Computed values

Task: estimate the r²SCAN result for lanthanum(III) molybdate in C2/c, monoclinic.
Answer: calculated least direct gap slope with log volume 0.55 eV and hydrostatic bulk modulus 57.4 GPa

Task: estimate the r2SCAN+U+rVV10 result for MnInBr$_{3}$ in Pnma, orthorhombic.
Answer: calculated least direct gap slope with log volume 2.26 eV, log moment slope with log volume 0.02 and hydrostatic bulk modulus 21.9 GPa